Calculated properties

crystal	system	method	remark	ETS relative to the separated reactants [eV]	surface reaction barrier starting from the adsorbed state [eV]
amorphous SiO2 film surface with an areal OH density of 4.1/nm²	reaction [C5H13O2Si]* + Mo(cht)(CO)3 → [C5H13O2Si]Mo(cht)(CO)2* + CO (Mo(cht)(CO)3 = tricarbonyl(cycloheptatriene)molybdenum) at a full inhibitor layer of trimethoxy(propyl)silane (bound by Si(nPr)(OMe)3 + H* → SiC5H13O2* + CH4O; 2.8 per nm²), less one molecule per cell,, 1.45 nm² cell	rev-vdW-DF2//r2SCAN+rVV10	not checked against measurements; from a constrained structure, not a true saddle; one patch of a glass that a learned potential made; the constraint may raise the top; the slab has a lower form	1.31	2.18